Calculated properties

| Crystal | Space group | System | Functional | Remark | Result |
|---|---|---|---|---|---|
| ZnCoSrP | P4/nmm | (1 0 1) facet, 3.5 Å film | PBEsol | - | average nearest-neighbor distance ⟨d_NN⟩ 2.371 Å; slab thickness between the outermost nuclei 2.966 Å; minimum interatomic distance 2.085 Å |
| SnZnIrSr | R3m | Pb_Sn, 1 in 8 | MS1 | - | N(E) within ~0.4 eV of E_F 0.433 states/eV per atom |
| magnesium heptaboride | C2/m | Lu_Mg (2-fold site), 1 in 8 | PET-OMat-S+D3(BJ) (machine-learned potential) | - | ΔE_sub -1.8 eV |
| RuRh2Pt6 | C2/m | (100) surface, 8.2 Å film | r²SCAN+SOC | - | N(E) within ~0.2 eV of E_F 1.615 states/eV per atom |
| Ge8Ru2AsP7 | P1 | far pair | HSE06 | doubtful: the reference from which the result counts may be unsound | pairwise interaction energy ΔE_int (positive = repulsive) 0.005 eV |
| rocksalt indium arsenide | Fm-3m | Sn_In, 1 in 16 | MACE-MPA-0 (machine-learned potential) | - | ΔE_sub -0.1 eV |
| GeSi4C2 | Cm | neutral v_Si (site 6 of 8), 42-atom cell | GFN1-xTB (tight binding) | - | N(E) within ~0.4 eV of E_F 0.165 states/eV per atom |
| PbSn3In2Fe6 | Imm2 | - | r²SCAN | not the ground state | ΔE_f 0.1 eV atom⁻¹ |
| Mo8WTa3 | P1 | neutral v_Ta (site 2 of 3), 24-atom cell | HSE06 | - | N(E) within ~0.4 eV of E_F 0.514 states/eV per atom |
| silver aluminum telluride | I-42d | P_Ag, 1 in 8 | HSE06 | - | ΔE_sub 2.7 eV |
| Al4GaScN6 | P3m1 | neutral v_Al (site 4 of 4), 36-atom cell, from the pure elements | PBEsol | - | formation energy E_f 9.1 eV |
| MoLi4O5 | P-1 | H_O (site 2 of 5), 1 in 20 | r²SCAN | - | net spin magnetic moment per cell 1 μB |